Computed values

Within r2SCAN molecular dynamics, the recoil ejection of H2O from the surface of bare amorphous InGaZnO$_{4}$ plus 6.0 HCl/nm² (kick along the outward normal to the group H2O as a whole, which has 1 O-Ga bond to the surface and whose O lies 1.87 Å below the highest atom, 1.16 nm² cell at 0 K, one trajectory after a recoil of 2.936 eV) (remark: may be off, as the trajectory didn't conserve energy well; a learned potential made the glass) is found to have a magnetic moment enclosed by the atom-centred spheres of the H$_{2}$O at a simulation time of 140.8 fs of 0.00 Bohr magnetons, a magnetic moment enclosed by the atom-centred spheres of the H$_{2}$O at a simulation time of 169.3 fs of 0.00 Bohr magnetons and a magnetic moment enclosed by the atom-centred spheres of the H$_{2}$O at a simulation time of 197.8 fs of 0.00 Bohr magnetons.